First-principles data

Formula & Space group & Method & Remark & Result & experiment \\
\hline
Sr3MgIrO6 & R-3c & HSE06 hybrid DFT & - & computed direct gap Eg^dir 1.48 eV & - \\
MgThSe3 & Cmcm & HSE06 hybrid DFT & - & computed direct gap Eg^dir 1.87 eV; computed fundamental gap including spin–orbit effects 1.43 eV & - \\
NH3OF4 & P1 & HSE06 hybrid DFT & - & computed direct gap Eg^dir 5.19 eV & - \\
SmInS₃ & Pnma, no. 62 & HSE06+D3 & 4f levels left out & computed direct gap Eg^dir 2.27 eV & - \\
LiAgAl₂Te₄ & I4̄, no. 82 & HSE06 hybrid DFT & - & computed direct gap Eg^dir 2.72 eV; computed fundamental gap including spin–orbit effects 2.49 eV & - \\
SnO₂ & Pbca, no. 61 & HSE06+D3 & - & computed direct gap Eg^dir 2.81 eV; crystal density 7.84 g/cc & SnO2 (P42/mnm): band gap 3.6 eV (n-type); SnO2 (cassiterite, P42/mnm): density 6.99 g/cm³ (gem-quality mineral) \\
Cd2In6Sn2AsP9 & C2 & HSE06 hybrid DFT & - & computed direct gap Eg^dir 1.19 eV & - \\
ThMo₆Te₃Se₅ & R3, no. 146 & HSE06 hybrid DFT & - & computed direct gap Eg^dir 1.24 eV & - \\